| Formula | Symmetry | Method | Formation energy [eV/atom] | experiment |
|---|---|---|---|---|
| Hg2Sn3S8 | R-3m | r2SCAN+rVV10 | -0.39 | - |
| ThSiP4 | P2_1 | DFT-r2SCAN | -0.63 | - |
| LaTaN2Se | P4mm | DFT-r2SCAN | -1.60 | - |
| TaTc3C | Pm-3m | DFT-r2SCAN | -0.15 | - |
| PbBeGeO4 | I-4 | DFT-r2SCAN | -1.97 | - |
| Lu4C3 | I-43d | DFT-r2SCAN | -0.50 | - |
| CaInAlS4 | I-4 | DFT-r2SCAN | -1.38 | - |
| Ag3Sn | Pm-3m | DFT-r2SCAN | 0.04 | Ag3Sn (Pmmn): formation enthalpy -16.8 kJ/mol, or -0.0435 eV/atom (298 K) |
| AuPo2Cl | Cmcm | r2SCAN+rVV10 | -0.34 | - |
| Ca2ZnAl2Si | P-6m2 | DFT-r2SCAN | -0.33 | - |
| LiRuIn2 | Fm-3m | DFT-PBE | -0.14 | - |
| PdGeSe | P2_1/c | r2SCAN+rVV10 | -0.44 | - |
| Y2C2HBr | Cm | r2SCAN+rVV10 | -0.89 | - |
| CePtN | P4/nmm | DFT-r2SCAN | -1.14 | - |
| AcPdGe2Si | I4mm | DFT-PBEsol | -0.75 | - |
| Zr3B2C2 | R-3m | DFT-r2SCAN | -0.99 | - |